{"compound": "SrYCuS3", "space_group": "P21/m", "system": "(010) surface, 7.7 Å film", "method": "DFT-r2SCAN", "CBM depth below vacuum [eV]": 2.83}
{"compound": "monoclinic CaMgF4", "space_group": "C2/c, #15", "system": "(010)-oriented surface, 10.8-Å-thick slab", "method": "HISS", "CBM depth below vacuum [eV]": 1.72}
{"compound": "GeS2", "space_group": "Fdd2", "system": "(100) surface, 6.4 Å film", "method": "N12-SX", "CBM depth below vacuum [eV]": 3.83}
{"compound": "CaO3", "system": "slab model of the (010) surface, approx. thickness 9 Å, S instead of the outermost O", "method": "HSE12s", "CBM depth below vacuum [eV]": 2.97}